Neutral H at an interstitial site (H_i) in TaCo6Al (P-6m2) (24-atom simulation cell) was studied in r²SCAN+rVV10, where its electronic DOS in a window of about ±0.4 eV centered on the Fermi energy equals 0.885 states/eV per atom, its spin polarization P close to the Fermi level equals -66.51 %, its net spin magnetization integrated over the cell equals 18.77 Bohr magnetons and its largest atomic spin magnetic moment equals 1.367 Bohr magnetons.

Within DFT-PBEsol, SrAsP2 (Cm) is found to have an E_form of -0.64 eV atom⁻¹.

Within WC, a (010)-oriented surface of ordered Mg0.5Cd0.5S (Pmmn) (10.6 Å thick film) is found to have an E_vac − E_VBM of 5.29 eV.

KAgHfF6 (P312) was studied in HSE03, where its computed maximum gap around the Fermi energy equals 5.031 eV and its computed HOMO-LUMO energy gap ΔEHL equals 5.031 eV.